DFT results

At the r²SCAN level, the (301) surface of Fe8Pt (space group I4/mmm) shows a surface energy of 2.38 J/m². According to r²SCAN, a triclinic La₈Sc₇InO₂₄(203̄) slab (space group P1̄, No. 2) has a surface energy of 1.23 J/m². At the r²SCAN level, a hexagonal InMo₃S₃(101̄0) slab (space group P6₃/m, No. 176) shows a surface energy of 0.12 J/m². At the r²SCAN level, a monoclinic Ca₄Al₂Si₂O₁₁(201̄) slab (space group C2, No. 5) shows a surface energy of 0.98 J/m². According to r²SCAN, the (110) surface of AuIn3 (space group P42/n) has a surface energy of 0.40 J/m². At the r²SCAN level, the (112) surface of Ni5B3 (space group I4/mcm) (no spin) shows a surface energy of 2.32 J/m². According to r2SCAN+rVV10, a monoclinic Cu₂GeSeS₂(110) slab (space group Cc, No. 9) has a surface energy of 0.59 J/m². According to r²SCAN, an orthorhombic ZrCoAs(013) slab (space group Pnma, No. 62) has a surface energy of 1.71 J/m². According to r²SCAN, the (411) surface of Ti4VSi3 (space group I4/mcm) has a surface energy of 2.33 J/m². At the r2SCAN+rVV10 level, a tetragonal BaCuIn₃(112) slab (space group I4mm, No. 107) shows a surface energy of 0.82 J/m². At the r²SCAN level, a triclinic Y₈Sc₇GaO₂₄(201) slab (space group P1̄, No. 2) shows a surface energy of 1.32 J/m². At the r²SCAN level, the (010) surface of CoSi3P3 (space group P21) (no spin) (remark: may be polar) shows a surface energy of 1.45 J/m². According to PBEsol, a hexagonal Sr₅Bi₃(0001) slab (space group P6₃/mcm, No. 193) has a surface energy of 0.46 J/m². At the r²SCAN level, an orthorhombic BaY₂O₄(001) slab (space group Pnma, No. 62) shows a surface energy of 0.93 J/m². According to r²SCAN, the (010) surface of Zn3Ti2O7 (space group Cmc21) has a surface energy of 1.05 J/m². At the r2SCAN+rVV10 level, a monoclinic Zn₃Se₂S(133̄) slab (space group Cc, No. 9) shows a surface energy of 0.60 J/m². According to r2SCAN+rVV10, a monoclinic Nb₂Se(001) slab (space group C2/m, No. 12) has a surface energy of 0.92 J/m². At the r2SCAN+U level, a trigonal Mg₂VO₃(101̄2) slab (space group P3̄m1, No. 164) shows a surface energy of 1.19 J/m². At the r²SCAN level, a B2 RuAl(110) slab (space group Pm3̄m, No. 221) shows a surface energy of 2.44 J/m². According to r²SCAN, a tetragonal Fe₈Al(210) slab (space group I4/mmm, No. 139) has a surface energy of 2.40 J/m². According to r²SCAN, a BaPb3-type YAl₃(011̄2) slab has a surface energy of 1.26 J/m². According to r²SCAN, an orthorhombic Y₂AgTe(010) slab (space group Cmcm, No. 63) has a surface energy of 0.31 J/m². At the r2SCAN+U+rVV10 level, a sarcopside-type Ni₃(PO₄)₂(102) slab shows a surface energy of 0.88 J/m². At the r²SCAN level, a tetragonal Ti₃Mn₂Rh(201) slab (space group P4/mmm, No. 123) shows a surface energy of 2.13 J/m². At the r²SCAN level, a monoclinic FeB₂O₄(100) slab (space group C2/c, No. 15) shows a surface energy of 0.38 J/m². At the r²SCAN level, the (10-12) surface of Hf5Al3C (space group P63/mcm) shows a surface energy of 2.09 J/m². According to r²SCAN, an orthorhombic Mg₂HfIr₃(132) slab (space group Cmmm, No. 65) has a surface energy of 2.21 J/m². At the r²SCAN level, the (001) face of monoclinic Fe₂O(PO₄) (space group C2/c, No. 15) shows a surface energy of 0.90 J/m². At the r²SCAN level, a monoclinic Ti₄BN₂(001) slab (space group C2/m, No. 12) shows a surface energy of 2.24 J/m². At the r²SCAN level, a hexagonal CeMgPd(303̄1) slab (space group P6̄2m, No. 189) shows a surface energy of 1.10 J/m². At the LDA level, a tetragonal Ti₄ZnGe₇(118) slab (space group I4̄m2, No. 119) shows a surface energy of 1.55 J/m². At the r²SCAN level, a monoclinic MgIn₂GeN₄(010) slab (space group Pc, No. 7) shows a surface energy of 1.49 J/m².